Task: estimate the rev-vdW-DF2//r²SCAN+rVV10 result for the reaction H2(g) + Cl* → H* + HCl(g) (exchange with a surface group; the two bonds swap partners) at a surface Si atom on Cl-terminated Si(001)-(2×1) under +1.5% biaxial strain (slab model with a 2.44 nm² lateral cell) (remark: not checked against measurements).
Answer: transition-state energy relative to the adsorbed state 1.88 eV, ETS relative to separated reactants 1.84 eV and activation energy of the reverse reaction starting from the adsorbed products 1.19 eV

Task: estimate the r²SCAN+rVV10 result for the etch step (*O)3Si(OH) + H2O(g) + NH3(g) → (*O)2Si(OH)2 + *OH + NH3(g) (H2O breaking the Si-O back bond, with NH3 as the proton's relay) on α-cristobalite SiO2(101) with 4.9 single silanols per nm² (1.63 nm² cell) (remark: this method missed its lab check on barriers).
Answer: intrinsic activation barrier (referenced to the adsorbed reactants) 1.02 eV, TS energy relative to isolated reactants -0.34 eV and reverse barrier height measured from the adsorbed product state 0.26 eV

Q: What does r²SCAN+rVV10 give for the reaction H2S(g) → SH* + H* (dissociative adsorption) at two bonded surface atoms (bare Ge and bare Ge) on hydrogen-passivated germanium (110) surface outside the reaction site (slab model with a 1.36 nm² lateral cell) (remark: this method missed its lab check on barriers)?
A: The transition-state energy relative to the adsorbed state is 0.40 eV, the ETS relative to separated reactants is -0.32 eV and the reverse activation barrier Ea(rev) is 1.54 eV.

Q: What does rev-vdW-DF2//r²SCAN+rVV10 give for the reaction SiH3* + H* → SiH2* + H2(g) (elimination from an adsorbed fragment; the group's H leaves with the other site's H) at the two atoms of one dimer (Ge-SiH3 and Ge-H) on otherwise H-saturated Si(001)(2×1) (slab model with a 2.36 nm² lateral cell) (remark: not checked against measurements; a spin crossing wasn't calculated)?
A: The barrier height is 2.22 eV and the overall kinetic barrier for reaction and desorption (largest cumulative climb between any state and a later one) is 2.26 eV.

Task: estimate the optB88-vdW//r²SCAN+rVV10 result for the reaction MoF6 → MoF6* (between the inhibitors) at a full inhibitor layer of ethanol (bound by EtOH → C2H5O* + ½ H2; 6.7 per nm²) on bare TiN(100) (1.78 nm² cell) (remark: not checked against measurements; its electronic state is in doubt; the adsorbed precursor is ionized, so this holds only at about one per cell; the top may be a constrained point on the way into the layer).
Answer: ΔE‡ (from the adsorbed state) 1.16 eV

Task: estimate the RPBE//r²SCAN+rVV10 result for the etch step *NbO + *Cl → NbOCl(g) (the Nb is an adatom, and takes Cl from the terrace) on Nb(110) with 0.8 Cl/nm² on the terrace (periodic surface cell, 1.23 nm² in area) (remark: not checked against measurements; its electronic state is in doubt; the saddle may be that of another motion).
Answer: activation energy barrier 0.36 eV and backward barrier from an intermediate 0.20 eV

Task: estimate the ωB97M-V//r²SCAN+rVV10 result for the reaction N-H* + SiMe2(NMe2)2 → N-SiMe2(NMe2)* + HNMe2 (SiMe2(NMe2)2 = bis(dimethylamino)dimethylsilane) on a-Si3N4 with 4.3 NH2/nm² and 4.3 NH/nm² (1.16 nm² of surface per supercell) (remark: r2SCAN+rVV10 missed its lab check on barriers; its edge-sharing tetrahedra may be unusually reactive; one patch of a glass that a learned potential made; the slab has a lower form).
Answer: ΔE‡ (from the adsorbed state) 1.49 eV and ETS relative to the separated reactants 0.62 eV

Task: estimate the r²SCAN+rVV10 result for the reaction SiMe3(NMe2) → SiMe3* + NMe2* (SiMe3(NMe2) = (dimethylamino)trimethylsilane) on a-HfO2 surface covered with fluorine at 6.7 atoms/nm² (1.19 nm² of surface per supercell) (remark: this method missed its lab check on barriers; a lower path may exist; one patch of a glass that a learned potential made; the slab has a lower form).
Answer: ΔE‡ (from the adsorbed state) 1.46 eV and ETS relative to the separated reactants -0.10 eV

Q: What does ωB97M-V//r²SCAN+rVV10 give for the ligand transfer F* + SiCl2(CH3)2 → Cl* + SiFCl(CH3)2, which hands Cl to a top Al atom (originally bonded to 2 O and 2 F) on amorphous Al2O3 with 7.2×10¹⁴ F atoms/cm² (periodic surface cell, 1.11 nm² in area) (remark: r2SCAN+rVV10 missed its lab check on barriers; one patch of a glass that a learned potential made; the barrier may be largely the molecule's release from another site; the surface is metastable, as it has a lower form)?
A: The ΔE‡ relative to the adsorbed state is 0.81 eV, the transition state energy with respect to the separated reactants is 0.02 eV and the Ea,rev (from the adsorbed products) is 0.97 eV.